According to r²SCAN, Pt4Ni4Ru4Ti3Ta (space group Immm) has a mean separation ⟨d⟩ between titanium and its 12 closest neighbors of 2.684 Å. At the GGA-PBEsol level, Al2Ti2Ag3Co (space group C222) shows a mean separation ⟨d⟩ between titanium and its 12 closest neighbors of 2.811 Å. At the r²SCAN level, Ni4ZrTiHfSi4 (space group Imm2) shows a mean separation ⟨d⟩ between titanium and its 12 closest neighbors of 2.731 Å.